Simulation summary

## ordered MgHf0.5Zr0.5Rh2 (P4/mmm, no. 123), neutral magnesium monovacancy (V_Mg) (site 1 of 2), 32-atom cell, μ_i = μ_i(pure element)
DFT (r2SCAN) results
defect formation enthalpy ΔH_f: 2.57 eV